DFT results

With DFT (r2SCAN), we obtain for CuTi4S8 (R-3m) a bare Drude plasma energy of 2.07 eV, a lowest principal unscreened plasma frequency of 0.81 eV, a lowest plasmon energy of 7.49 eV, a solar-weighted absorptance of an optically thick sample of 63 %, a visible transmittance T_vis at a film thickness of 10 nm of 39 % and a width of the energy range where the principal components of Re ε differ in sign of 0.14 eV.